DFT results

## gas-phase oxidative addition Ru(Me-amd)2(CO) + HCl → RuH(Me-amd)2Cl(CO), Me-amd: N,N'-dimethylacetamidinate
ωB97M-V//ωB97X-D3(BJ) results
remark: this method missed its lab check on transition metals' reaction enthalpies; a species has a lower, rearranged form; the path may end in a higher isomer of the product
free enthalpy of reaction Δ_rG at 100 °C and 1 bar: 0.3 kJ/mol
free enthalpy of reaction Δ_rG at 200 °C and 1 bar: 16.4 kJ/mol
free enthalpy of reaction Δ_rG at 300 °C and 1 bar: 32.1 kJ/mol